First-principles data

When wurtzite-structure AlN with an overall cation-site La fraction of 25% and the dopants placed only in every other basal plane (relaxed lattice, Al36La12N48 simulation cell, single ferroelectric domain) is calculated with r2SCAN+rVV10 (remark: this method missed its lab check), the piezoelectric coefficient d33 is 4.0 pm/V, the piezoelectric coefficient d31 is -2.2 pm/V, the piezoelectric coefficient d15 is -23.4 pm/V and the effective d33,f of a film clamped by its substrate, along c is 2.47 pm/V.
When V_O + N near the interface of a-SiO2 on a-InGaZnO4 (model 2) (6.6 Å from interface 1 on the amorphous InGaZnO4 side) is calculated with HISS (remark: one site in one model; a metastable level in HSE06; the glass itself may hold the carrier; includes a wider rearrangement of the stack; an unsure charge correction; the same calculation in HSE06 missed its lab check), the E_t − E_v (+4/+3), a-InGaZnO4 is 2.87 eV.
When one H2O molecule in porous organosilicate glass (SiCOH) with two methyl groups to three Si (modelled as Si27C18O45H54) (at one cell's bottleneck, centred 1.65 Å from the nearest atom of the undisturbed glass, closest contact H to H 2.36 Å) is calculated with PBE0-D3(BJ) on r2SCAN+rVV10 geometries (remark: the same calculation in r2SCAN+rVV10 missed its lab check on average over such films; the glass is a bond-switching model; a lower path may be missing), the bottleneck energy of the easiest permeation path through the glass, relative to the permeant in vacuum is -0.23 eV and the energy barrier for diffusion along the easiest path through the glass (highest point minus lowest-energy site) is 0.16 eV.
When the gas-phase reaction Ru(cymene)(chd) → Ru(cymene) + chd (chd: 1,3-cyclohexadiene, cymene: p-cymene) is calculated with RPBE//PBE0-D3(BJ) (remark: not checked against measurements), the reaction enthalpy Δ_rH at T = 298 K is 293.7 kJ mol⁻¹.
We ran PBEsol on r2SCAN+rVV10 geometries on a free-standing (111) slab of polar orthorhombic (Pca21) HfO2 with 4 cation layers (P ∥ c, F⁻(ads) on the P+ face and substitutional F_O on the P− face, 1 of each per 45 Å² cell) (remark: not checked against measurements) and found that its specific surface energy (mean of both faces, relative to the crystal and free HF and H2O at 0 K) is 0.85 J/m^2, its E − E_ref (ref.: bulk monoclinic P21/c with isolated HF and H2O at 0 K) is 356.6 meV per cation, its energy of the parent bulk crystal relative to the bulk monoclinic (P21/c) phase is 60.0 meV per cation, its energy change ΔE on adding charges to the faces of the bare film by uptake of HF and loss of H2O (per pair, negative when favoured) is -3.025 eV and its E_vac(P+ face) − E_vac(P− face) is 0.53 eV.
When the gas-phase dissociative electron attachment e⁻ + VCl3(SMe) → VCl3 + SMe⁻ is calculated with ωB97M-V//ωB97X-D3(BJ) (remark: not checked against measurements; far from the other functionals), the reaction threshold energy from thermochemistry at 0 K is 0.21 eV.
When Ag on B's site in h-BN (space group P63/mmc) (in the growth that favours it most, with chemical potentials relative to the elements of 0 eV for Ag and -1.77 eV for B) is calculated with r2SCAN+rVV10 with HSE06 band edges + a polaron self-interaction correction (remark: not converged with the cell's size; not checked against measurements), the charge-state -1 formation energy (E_F at the VB maximum) is 10.45 eV.
When one Mg atom filling a single Pt vacancy 1.0 Å beneath the Si-terminated (011) facet of PtSi (b < a < c setting, Mg relaxes off-site) is calculated with rev-vdW-DF2 (remark: this method missed its lab check on pure metals), the energy to replace one platinum atom with magnesium using the elemental solids as reservoirs is 0.62 eV and the segregation energy relative to the equivalent site 4.0 Å below the surface (negative if this site is favored) is -0.92 eV.
We ran GGA-PBEsol on rs-Al0.75Sc0.25N doped with 4.17 cation% Be and 4.17 anion% O (no applied stress, one SQS realization with cell contents Al34Sc12Be2N46O2) (remark: the same calculation in r2SCAN+rVV10 missed its lab check) and found that its total energy difference with respect to the wurtzite phase is 91.5 meV per formula unit.
When slip by 1/2[1-11] on (110) in MoSi2 (space group I4/mmm) (between atomic planes 2.25 Å apart, under 2% tensile biaxial strain in the plane) is calculated with PBEsol on r2SCAN geometries (remark: not checked against measurements), the unstable SFE with both in-plane and out-of-plane relaxation is 1955 mJ/m².
We ran r2SCAN+rVV10 on monoclinic (P21/c) HfO2 with Te on 6.25% of the cation sites (stress-free, one quasi-random Hf30Te2O64 cell) and found that its Z*(Te), mean is 5.42 e, its Z*(Hf), mean is 5.17 e and its Z*(O), mean is -2.59 e.
When the reaction O-H* + Hf(NMe2)4 → O-Hf(NMe2)3* + HNMe2 (Hf(NMe2)4 = tetrakis(dimethylamido)hafnium) at a full inhibitor layer of acetylacetone (enol) (bound by Hacac + OH* → C5H7O2* + H2O; 3.0 per nm²) on hydroxylated monoclinic ZrO2(-111), with 4.5 bridging OH per nm² (1.33 nm² cell, gas at 10 Pa) is calculated with transition-state theory on optB88-vdW//r2SCAN+rVV10 (remark: not checked against measurements; a higher saddle may lie on the way; an unconfirmed saddle; with estimated vibrations), the activation energy of the reaction from the adsorbed state, from the local Arrhenius slope at 250 °C is 2.62 eV, the log10(k/s⁻¹) from the adsorbed state at 250 °C is -18.2 and the log10 of the reaction probability per impingement at T = 250 °C is -32.7.
When the loss of one H atom from adsorbed CNH to the Mo(110) surface, leaving CN* and H* is calculated with harmonic transition-state theory on r2SCAN+rVV10//rev-vdW-DF2 (remark: the same calculation in rev-vdW-DF2 missed its lab check on barriers), the log10 of the forward rate coefficient in s⁻¹ at 200 °C is 4.3, the log10 of the forward rate coefficient in s⁻¹ at 300 °C is 5.8, the log10 of the forward rate coefficient in s⁻¹ at 400 °C is 7.0 and the log10 of the reverse rate constant in s⁻¹ at 300 °C, per site at unit coverages is -2.3.
When the aqueous oxidation of the Si-Si bond of Si(SiH3)2(OH)-SiH3 (a cluster model of silicon) by HOCl (3 further explicit waters, etchant at 1 mol/L, an alternative to the lowest path found, multistep oxidation) is calculated with ωB97M-V/C-PCM//B3LYP-D4 (remark: this method missed its lab check), the free energy of activation ΔG_act (25 °C, max. rise from reactants or any prior minimum) is 93.2 kJ mol⁻¹.
When the reaction O-Hf(NEt2)3* + NH3 → O-Hf(NH2)(NEt2)2* + HNEt2 (co-reactant's ligand exchange; following O-H* + Hf(NEt2)4 → O-Hf(NEt2)3* + HNEt2; the grafted Hf is bonded to one O and one OH of the surface) on α-cristobalite SiO2(101) with 4.9 single silanols per nm² (1.63 nm² cell) is calculated with transition-state theory on RPBE//r2SCAN+rVV10 (remark: r2SCAN+rVV10 missed its lab check on barriers; a higher saddle may lie on the way; a lower path may exist), the log10 r (r in s⁻¹ per free site), from the gas phase at 1 Torr and 100 °C is -10.5, the log10 r (r in s⁻¹ per free site), from the gas phase at 1 Torr and 200 °C is -7.9, the log10 r (r in s⁻¹ per free site), from the gas phase at 1 Torr and 300 °C is -6.2 and the log10 r (r in s⁻¹ per free site), from the gas phase at 1 Torr and 400 °C is -4.9.
When Mg replacing Si in 4H-silicon carbide (Si_k site, net magnetic moment 1 μB when the charge is -1 and 0 μB when it is -2) is calculated with DD-r2SCAN (remark: such values missed their lab check), the FWHM at 0 K of the luminescence from electron capture by a centre of charge -1 is 0.44 eV and the full width at half maximum of the emission band at 0 K for hole capture at charge -2 is 0.36 eV.
We ran ωB97M-V//r2SCAN+rVV10 on the reaction Ti(OCH3)2* + CH3OH(g) → Ti(OCH3)3* + H* (on O) at a top Ti atom (originally bonded to 5 O) on bare (110) surface of rutile TiO2 (1.15 nm² supercell) (remark: not checked against measurements; a state may be metastable; sensitive to the slab's thickness; the last uptake includes an O atom's return to its site) and found that its reaction energy of ligand uptake is -1.69 eV.
We ran PBE0-D3(BJ)//ωB97X-D3(BJ) on the gas-phase ion-pair formation e⁻ + ZnCl(NMe2) → Zn(NMe2)⁺ + Cl⁻ + e⁻ (remark: not checked against measurements) and found that its reaction threshold energy from thermochemistry at 0 K is 8.15 eV.
When an In atom (neighbours O at 2.02, 2.11, 2.11 and 2.19 Å; nearest metal Ga at 3.07 Å; 2.5 Å from the defect) at an O vacancy (charge +2; the missing O was bonded to 3 In; nearest metals In at 2.3 Å, In at 2.5 Å, In at 2.6 Å, In at 2.6 Å and Ga at 3.5 Å) in amorphous In-Ga oxide (In:Ga = 3:1) is calculated with HSE06 on r2SCAN geometries (remark: such values missed their lab check, which had only other elements; a learned potential made the glass), the ¹¹⁵In NMR quadrupolar coupling parameter C_Q is 252 MHz and the EFG asymmetry parameter η is 0.80.
We ran ωB97M-V//PBE0-D3(BJ) on the gas-phase reaction AlH(NMe2)2 → AlH(NMe2) + NMe2 (remark: not checked against measurements) and found that its bond-breaking enthalpy at 298 K is 390.7 kJ mol⁻¹, its Δ_rG (298 K, 1 bar) is 334 kJ mol⁻¹, its Δ_rG (500 K, 1 bar) is 295 kJ mol⁻¹ and its Δ_rG (700 K, 1 bar) is 256 kJ mol⁻¹.
When an O atom (neighbours Ga at 1.83 Å (which has 4 O), Ga at 1.87 Å (4 O), In at 2.32 Å (6 O)) in amorphous InGaZnO_x (In/Ga/Zn molar ratio 2/2/1) (quenched sample no. 1, free of defects, convolved with a 1 eV broadening function, energies calibrated on the observed peak of ZnO) is calculated with r2SCAN with a full core hole (remark: not checked against measurements; a learned potential made the glass), the O K-edge absorption cross section at the 1st of 3 peaks is 0.94 Mb, the peak absorption cross section at the oxygen K edge (2nd peak out of 3) is 1.04 Mb and the O K-edge absorption cross section at the 3rd of 3 peaks is 0.40 Mb.
When the step in which adsorbed TaBr5 and adsorbed AlH3 react to give adsorbed AlH3Br and adsorbed TaBr4 on Al-terminated Al3Ta(110) is calculated with rev-vdW-DF2 (remark: this method puts whole depositions too far uphill), the reaction energy at infinite separation of the adsorbed species is -1.12 eV.
We ran GGA-PBEsol on sphalerite-type ZnO with Cd occupying 41.7% of the cation sublattice (no applied stress, one SQS realization with cell contents Zn28Cd20O48) (remark: not checked against measurements) and found that its total energy difference with respect to the wurtzite phase is 10.1 meV per formula unit.
When the TaI5 + CH3OH → Ta(CH3O)I4 + HI protolysis transition state in the gas phase (on the singlet potential energy surface) is calculated with ωB97X-D3(BJ), the abs(ν_imag) is 896 cm-1 and the Hirshfeld charge of the first reactant fragment is -0.03 e.
When the C2H4⁺ + NiCl2 + 2e⁻ fragmentation channel of gas-phase NiCl2(C2H4) under electron impact is calculated with B2GP-PLYP-D3(BJ)//ωB97X-D3(BJ) (remark: not checked against measurements), the reaction threshold energy from thermochemistry at 0 K is 10.89 eV.
We ran PBEsol on r2SCAN geometries on a recoiling Ge atom in SiGe (space group F-43m) (bonded to 4 Si, 144-atom cell at 0 K, kicked about 3° off [-1-1-1], 3° from pointing at a bonded neighbour, on a line that passes 0.1 Å from the Si atom 2.4 Å ahead, one trajectory after a recoil of 11.9 eV) (remark: not checked against measurements) and found that its excess energy of the relaxed damaged cell over the undamaged cell is 5.76 eV.
We ran r2SCAN ΔSCF on r2SCAN+rVV10 geometries on a C atom (in C5H3F6O2; bonded to H, O and 2 C) of reacted hexafluoroacetylacetone (enol) (turned into C5H3F6O2 (with H from the slab, on Si)) on (111) face of silicon whose topmost atoms each carry a single hydrogen atom (surface coverage 0.87 nm⁻²) (remark: not checked against measurements; other products may be lower) and found that its C 1s ΔBE (ref. C in gas-phase hfacH, bonded to O and 2 C, bonds to non-H atoms 1.23, 1.43 and 1.54 Å) is -2.52 eV, its initial-state part of the C 1s shift (relative to C bonded to O and 2 C in gaseous Hhfac, 1.23, 1.43 and 1.54 Å from its heavy neighbours) is -1.05 eV and its final-state (screening) part of the C 1s shift (relative to C bonded to O and 2 C in gaseous Hhfac, 1.23, 1.43 and 1.54 Å from its heavy neighbours) is -1.47 eV.
When the reaction Te (adatom) + P (top layer) → Te (top layer) + P (adatom) (an adatom's exchange into the top layer) on clean (110) surface of GaP (1.25 nm² supercell) is calculated with rev-vdW-DF2//r2SCAN+rVV10 (remark: not checked against measurements; a lower path may exist), the forward activation energy is 1.75 eV and the reverse activation energy is 0.99 eV.
We ran GGA-PBEsol on a vacant Al site in Al4Ca (space group No. 139) (remark: the same calculation in r2SCAN missed its lab check on diffusion in compounds) and found that its effective defect formation energy in the stoichiometric compound at 300 °C is 0.50 eV.
We ran rev-vdW-DF2 on cyclo[CH(O)CH2CH2CHCHCH]* on Ru(10-11) and found that its nearest-neighbour O_ads–Ru_surf distance is 2.08 angstrom, its nearest-neighbour C_ads–Ru_surf distance is 2.11 angstrom, its nearest-neighbour H_ads–Ru_surf distance is 2.00 angstrom, its adsorbate O–C bond length is 1.44 angstrom, its maximum C–C bond distance in the adsorbate is 1.53 angstrom and its adsorbate C–H bond length is 1.14 angstrom.
We ran DD-PBE0 on HSE06 geometries on a defect pair of B replacing Ga and a vacant Ga site in wurtzite gallium nitride (charge -1, spin 1, about C1 symmetry, nucleus: Ga with 4 N at 1.93 to 2.00 Å, 2.0 Å from the atom with the most spin) and found that its e²qQ/h for ⁶⁹Ga is 15.8 MHz and its net unpaired spin inside the atomic Voronoi polyhedron is -0.004 electrons.
We ran HSE06-D3(BJ) on r2SCAN+rVV10 geometries on an antiparallel bilayer of MoSe2 midway between AbA BaB and AbA CbC stacking (stacking listed bottom to top, anions in uppercase) (remark: not checked against measurements; sensitive to the layer spacing, which this method didn't relax) and found that its energy difference ΔE with respect to the AbA BaB stacking order is 38.97 meV per unit cell.